Computed values

crystal & space group & functional & remark & formation energy [eV/atom] \\
\hline
CaPdAgGa & R3m & r²SCAN & - & -0.50 \\
CsRbHgGeSe$_4$ & I-4, tetragonal & r²SCAN+D3(BJ) & doubtful: it includes the strain energy of another functional's geometry & -0.82 \\
AgAlSe$_2$ & P4$_2$/m, tetragonal & GGA-PBEsol & - & -0.50 \\
Sr$_2$OS & R-3m, rhombohedral & LDA & doubtful: it includes the strain energy of another functional's geometry & -2.57 \\